KSmO2 (space group R-3m) (uniaxial strain ∥ [11-20]: +1.5%) was studied in PBEsol, where its total magnetic moment per atom equals 1.25 Bohr magnetons per atom.

MnFeZn2 (space group I4/mmm) (pressurized to 3 GPa) was studied in r²SCAN+rVV10, where its total magnetic moment per atom equals 1.43 Bohr magnetons per atom.

Within AM05+SOC, Fe2CuCo2NiGa2 (space group P-4m2) is found to have a total magnetic moment per atom of 0.90 Bohr magnetons per atom.

Within PBEsol, VFeCoNi (space group Pmmm) (constrained to the VRuCoNi lattice) (remark: doubtful) is found to have a total magnetic moment per atom of 0.46 Bohr magnetons per atom.

Fe3CoMn2 (space group C2/m) (-0.8% biaxial strain parallel to (001)) was studied in r2SCAN, where its total magnetic moment per atom equals 2.35 Bohr magnetons per atom.

PtPd3Fe4 (space group I4/mmm) (spins alternating (110) planes) was studied in r2SCAN, where its total magnetic moment per atom equals 0.00 Bohr magnetons per atom.

RuNi3Cu4 (space group Cmm2) was studied in HISS, where its total magnetic moment per atom equals 0.60 Bohr magnetons per atom.

Hf3VSe8 (space group R-3m) was studied in HSE06+D3(BJ) (remark: doubtful), where its total magnetic moment per atom equals 0.12 Bohr magnetons per atom.

Co4Pd3Cu (space group Immm) was studied in r2SCAN, where its total magnetic moment per atom equals 1.06 Bohr magnetons per atom.

Within HSE06, Ni3Ag (space group Pmm2) is found to have a total magnetic moment per atom of 0.65 Bohr magnetons per atom.

Within HSE06, VCrIr6 (space group P4/mmm) is found to have a total magnetic moment per atom of 0.21 Bohr magnetons per atom.

Within MS-B86bl, ZrTiVTe6 (space group Cm) (remark: not the ground state) is found to have a total magnetic moment per atom of 0.20 Bohr magnetons per atom.

CoZr4N5 (space group I4/m) (spins alternating (101) planes) was studied in HSE06, where its total magnetic moment per atom equals 0.00 Bohr magnetons per atom.

Within LAK, Fe6GaCd (space group P4/mmm) is found to have a total magnetic moment per atom of 1.96 Bohr magnetons per atom.

Fe13CoIr2 (space group P4/mmm) was studied in LDA, where its total magnetic moment per atom equals 2.17 Bohr magnetons per atom.

MoSbF6 (space group R-3) was studied in r²SCANh, where its total magnetic moment per atom equals 0.38 Bohr magnetons per atom.

Within BEEF-vdW, TiCo (space group Pm-3m) (-1% biaxial strain parallel to (110)) is found to have a total magnetic moment per atom of 0.44 Bohr magnetons per atom.

Sc2CoIn (space group P4/mmm) was studied in LDA (remark: doubtful), where its total magnetic moment per atom equals 0.00 Bohr magnetons per atom.

Within r²SCAN+rVV10, CoNi3 (space group I4/mmm) (constrained to the PtNi3 lattice) is found to have a total magnetic moment per atom of 1.08 Bohr magnetons per atom. In experiments on unstrained Co0.25Ni0.75 (alloy, fcc, Fm-3m), the saturation moment per atom is 0.876 μB (298 K).

NbCr2Se5S (space group Cm) (uniaxial strain ∥ [010]: +0.5%) was studied in HSE06, where its total magnetic moment per atom equals 0.61 Bohr magnetons per atom.

Within PBEsol, Fe2Pd3Ni3 (space group Pm) (-0.75% biaxial strain parallel to (001)) is found to have a total magnetic moment per atom of 1.04 Bohr magnetons per atom.

MnTiCl6 (space group R-3) (applied [11-20]–[0001] shear of +1.12%) was studied in LDA, where its total magnetic moment per atom equals 0.62 Bohr magnetons per atom.

Cs2MnF5 (space group P4/mmm) was studied in r²SCANh (remark: not the ground state), where its total magnetic moment per atom equals 0.50 Bohr magnetons per atom.

Rh3Ga (space group Fm-3m) was studied in LDA, where its total magnetic moment per atom equals 0.00 Bohr magnetons per atom.

Within AM05, SrMnO3 (strontium manganite) (space group R-3c) (remark: not the ground state) is found to have a total magnetic moment per atom of 0.60 Bohr magnetons per atom.

rhombohedral BFO was studied in r²SCAN+rVV10, where its total magnetic moment per atom equals 0.00 Bohr magnetons per atom. In the lab, BiFeO3 (perovskite) shows a saturation moment per atom of 0.01 μB (in a saturating field, 5 K, weak ferromagnetism of canted antiferromagnet, epitaxial film, SQUID magnetometry).

Within MVS, Pb2RuBiO6 (space group Fm-3m) (constrained to the Ba2RuBiO6 lattice) is found to have a total magnetic moment per atom of 0.30 Bohr magnetons per atom.

Within HSEsol, Fe13Ge3 (space group Pm-3m) (uniaxial strain ∥ [110]: -1.5%) is found to have a total magnetic moment per atom of 2.29 Bohr magnetons per atom.

Within PBEsol, ScTiFe2C (space group P4/mmm) (constrained to the ScMnFe2C lattice) (remark: doubtful) is found to have a total magnetic moment per atom of 0.00 Bohr magnetons per atom.

RbCr5S8 (space group C2/m) (+1.5% biaxial strain parallel to (001)) was studied in PBEsol+U, where its total magnetic moment per atom equals 1.07 Bohr magnetons per atom.

Within PBEsol, CmPd3 (space group Pm-3m) (-1.5% uniaxial strain along [110]) is found to have a total magnetic moment per atom of 0.00 Bohr magnetons per atom.

Co2Ag2Cu (space group I4mm) was studied in r2SCAN (remark: doubtful: it relaxed to a cell whose proportions differ from the given one's by over 8%), where its total magnetic moment per atom equals 0.75 Bohr magnetons per atom.